First-principles data

ωB97M-V//r²SCAN+rVV10 gives the reaction O-[C5H10F3Si]* + Hf(NMe2)4 → O-Hf(NMe2)3* + [C5H10F3Si]NMe2 (Hf(NMe2)4 = tetrakis(dimethylamido)hafnium) at a full inhibitor layer of (dimethylamino)dimethyl(3,3,3-trifluoropropyl)silane (bound by SiMe2(C2H4CF3)(NMe2) + H* → SiC5H10F3* + C2H7N; 1.7 per nm²) on amorphous HfO2 with 6.7 OH per nm² (1.19 nm² cell) (remark: not checked against measurements; an unconfirmed saddle; one patch of a glass that a learned potential made; other bonds change too) a ΔE‡ relative to the separated reactants of 0.38 eV and a surface reaction barrier starting from the adsorbed state of 1.28 eV. optB88-vdW//r²SCAN+rVV10 gives the reaction [C6H4N3]* + Mo(CO)6 → [C6H4N3]Mo(CO)5* + CO at a full inhibitor layer of benzotriazole (bound by benzotriazole → C6H4N3* + ½ H2; 5.0 per nm²), less one molecule per cell, on bare TiN(100) (1.78 nm² cell) (remark: not checked against measurements; from a constrained structure, not a true saddle) a ΔE‡ relative to the separated reactants of 3.95 eV and a surface reaction barrier starting from the adsorbed state of 4.46 eV. r²SCAN+rVV10 predicts that the reaction HfCp2Me2 → C12H15Hf* + H* (by C-H scission; HfCp2Me2 = bis(cyclopentadienyl)dimethylhafnium) at a full inhibitor layer of acetic acid (bound by AcOH → C2H3O2* + ½ H2; 7.6 per nm²) on clean (0001) surface of ruthenium (A = 1.57 nm² per cell) (remark: not checked against measurements; a surface atom is drawn up, over an unknown barrier; from a constrained structure, not a true saddle; the inhibitors move aside, over an unknown barrier) has a ΔE‡ relative to the separated reactants of 5.68 eV, a surface reaction barrier starting from the adsorbed state of 6.15 eV and a change in transition-state energy due to the inhibitor (inhibited − uninhibited, most favorable site on each) of 7.07 eV. rev-vdW-DF2//r²SCAN+rVV10 gives the reaction Y(MeCp)3 → C18H20Y* + H* (by C-H scission; Y(MeCp)3 = tris(methylcyclopentadienyl)yttrium) at a full inhibitor layer of aniline (bound by aniline → C6H6N* + ½ H2; 2.7 per nm²), less one molecule per cell, on clean (110) surface of tungsten (A = 1.48 nm² per cell) (remark: not checked against measurements) a reaction energy with the products still adsorbed, referenced to the separated reactants of -1.59 eV. transition-state theory on r²SCAN+rVV10 predicts that the reaction Hf(NMe2)4 → C8H23HfN4* + H* (by C-H scission; Hf(NMe2)4 = tetrakis(dimethylamido)hafnium) at a full inhibitor layer of butanoic acid (bound by nPrCOOH → C4H7O2* + ½ H2; 6.1 per nm²), less one molecule per cell, on clean (111) surface of copper (in-plane cell area 1.48 nm², pressure of the gas 10 Pa) (remark: not checked against measurements; an unconfirmed saddle; the inhibitors move aside, over an unknown barrier; with estimated vibrations) has an Arrhenius activation energy of the reaction from the adsorbed state at 250 °C of 2.26 eV, a lg(A/s⁻¹) for the forward reaction of the adsorbed reactant, T = 250 °C of 9.9, a log10(k/s⁻¹) from the adsorbed state at 250 °C of -11.9 and a log10 of the probability of reaction per gas-surface collision at 250 °C of -26.1. ωB97M-V//r²SCAN+rVV10 gives the reaction Ru(PhEt)(Et-chd) → Ru(PhEt)* + Et-chd (Ru(PhEt)(Et-chd) = (1-ethyl-1,4-cyclohexadiene)(ethylbenzene)ruthenium) at a full inhibitor layer of (dimethylamino)trimethylsilane (bound by SiMe3(NMe2) + H* → SiC3H9* + C2H7N; 2.8 per nm²), less one molecule per cell, on amorphous SiO₂ with 4.1 OH per 100 Å² of surface (A = 1.45 nm² per cell) (remark: not checked against measurements; from a constrained structure, not a true saddle; one patch of a glass that a learned potential made; the constraint may raise the top; the slab has a lower form; the true top may be higher) a ΔE‡ relative to the separated reactants of 1.72 eV, a surface reaction barrier starting from the adsorbed state of 2.69 eV and a change in transition-state energy due to the inhibitor (inhibited − uninhibited, most favorable site on each) of 1.33 eV. transition-state theory on rev-vdW-DF2//r²SCAN+rVV10 gives bis(cyclopentadienyl)ruthenium adsorbed on Al₂O₃ (amorphous, 7.2 surface F per nm²) (in-plane cell area 1.11 nm², pressure of the gas 10 Pa) (remark: not checked against measurements; one patch of a glass that a learned potential made; the slab has a lower form) a log10 θ_eq of the intact molecule at 250 °C, neglecting reactions of -4.9.